{"compound": "BaTi2SnO6 (barium titanium tin oxide)", "space_group": "R3m", "method": "r2SCANh", "static k value": 112.8}
{"compound": "chalcopyrite ZnSiAs2", "space_group": "I-42d", "method": "r2SCANh", "static k value": 11.8}